According to ωB97M-V/SMD//B3LYP-D4 with 12 explicit outer waters and a learned potential's vibrations, the aqueous conversion of [Zr(H2PO4)(OH)(H2O)6]²⁺ (dodecahedral, singlet, ligand bound by 1 phosphoryl O, protonated at phosphoryl O ×2) to [Zr(HPO4)(H2O)6]²⁺ (square antiprismatic, singlet, ligand bound by 2 phosphoryl O, protonated at phosphoryl O) (balanced by liquid water; ligand, in any protonation state: phosphate) (remark: not checked against measurements; unsure by about 10 kJ/mol) has a change in standard Gibbs free energy at 25 °C of 26.0 kJ/mol. At the HSE06 on r2SCAN geometries level, gallium replacing silicon at the carbon-core 90° Shockley partial basal dislocation in hexagonal SiC (space group P63mc, hexagonal) (4H polytype, Burgers vector 1/3⟨1-100⟩, line along ⟨11-20⟩, glide plane (0001), core structure: glide set, with the double-period reconstruction, one defect per 12.3 Å of line) (remark: the same calculation in r2SCAN missed its lab check in Si) shows a segregation energy to the dislocation with EF at VBM + 0.49 eV, sign chosen so that positive means attraction of 0.64 eV and a segregation energy to the dislocation with EF at VBM + 2.91 eV, sign chosen so that positive means attraction of 0.51 eV. According to B2GP-PLYP-D3(BJ)//ωB97X-D3(BJ), the gas-phase dissociative ionization e⁻ + La(tBu)Cl2 → La(tBu)Cl + Cl⁺ + 2 e⁻ (remark: not checked against measurements) has a thermodynamic threshold energy at 0 K of 18.27 eV. At the optB86b-vdW on r2SCAN geometries level, Ti on Cu's site in CuAl2 (space group I4/mcm) (remark: not checked against measurements) shows a solution energy of Ti relative to bulk Ti and bulk Cu of 1.10 eV. According to rev-vdW-DF2, the surface reaction HCHO_ads → CH2_ads + O_ads on IrAl(110), Al/Ir termination (remark: not checked against measurements) has a ΔE of reaction with adsorbates at infinite separation of -0.36 eV. According to HSE06, a H(i)-Zn(Si) pair in Si-I (charge 0, spin 1/2, about C1 symmetry, nucleus: Zn with 1 H at 1.75 Å and 3 Si at 2.33 to 2.39 Å, part of the defect, 2.39 Å from the atom with the most spin) (remark: probably depends on the cell's size) has an integrated spin magnetization in the atom's Voronoi volume of 0.110 electrons, a local s-channel spin population (PAW-sphere projection) of -0.004 electrons, a net p-electron spin within the atom's projector augmented-wave sphere of 0.063 electrons and a d-projected spin magnetization within the atom's PAW sphere of 0.007 electrons. According to PBE0-D3(BJ), the gas-phase reaction AlH2Et → AlH + C2H6 (remark: not checked against measurements) has an enthalpy of activation at 298 K (one step) of 226.6 kJ/mol and an entropy change from reactants to transition state at 298 K and 1 bar, one step of -17 J/(mol K). According to DD-PBE0 on HSE06 geometries, Zn on Ga's site in beta-Ga2O3 (space group C2/m) (charge +1, spin 1, on the Ga site with 4 O at a mean 1.84 Å, about Cs symmetry, nucleus: Ga with 6 O at 1.92 to 2.06 Å, 2.04 Å from the atom with the most spin, mean of 2 alike) (remark: the isotropic part lacks core polarization) has a ⁶⁹Ga isotropic hyperfine coupling of -24.0 MHz and a dipolar hyperfine coupling T(⁶⁹Ga) (A∥ = A_iso + 2T) of 0.14 MHz.